C12H10O2PbS2 in P2_1/c, monoclinic / r²SCAN+rVV10 shifted to the HSE06 gap / refractive index at 589 nm nearly normal to the ab plane: 2.12 / b-axis refractive index at 589 nm: 2.35 / principal refractive index at 589 nm (9° from a): 2.47